DFT results

Within rev-vdW-DF2, the band of the C-C stretch of CH bonded to two C and Ru (the lower in wavenumber of 2 such; one mode per cell) at the reacting site after the step O-H* + RuCpEt(CO)2 → O-Ru(C5H5)(CO)2* + C2H6 on α-cristobalite SiO2(101) surface with 4.9 single silanol groups per nm² (1.6 nm² cell) (remark: the product may have lower forms) is found to have a mean bond length ⟨r⟩ of the stretching bonds of 1.432 Å. Within PBE0-D3(BJ)/SMD//B3LYP-D4 with no outer waters, the aqueous conversion of [Co(C2H5O7P2)(H2O)3] (octahedral, quintet, ligand bound by 1 alcohol O and 2 phosphoryl O, protonated at phosphoryl O ×2) to [Co(C2H5O7P2)(H2O)4] (octahedral, quintet, ligand bound by 2 phosphoryl O, protonated at phosphoryl O ×2) (balanced by liquid water; ligand, in any protonation state: 1-hydroxyethane-1,1-diphosphonate) (remark: not checked against measurements; a ligand is largely a radical, so the oxidation state is only formal) is found to have a ΔG⦵ at 25 °C of 11.3 kJ/mol.